Calculated properties

WC predicts that Hf3NiO [Cmcm] (on the lattice of Hf3NiN) has a calculated electronic band gap of 0.0 eV.
DFT-r2SCAN gives In2NAs [P3m1] an atomic volume of 22 Å^3/atom.
MACE-MPA-0 (machine-learned potential) predicts that Pb4S2SeTe [P3m1] has an elastic stiffness constant C11 of 35.83 GPa, an elastic stiffness constant C12 of 40.74 GPa, an elastic stiffness constant C13 of 14.70 GPa, an elastic stiffness constant C33 of 28.51 GPa and an elastic stiffness constant C44 of 7.83 GPa.
DFT (LDA) predicts that Nb2Co2GaBi [I-42d] (remark: doubtful: it includes the strain energy of another functional's geometry) has a formation enthalpy of -0.3 eV per atom.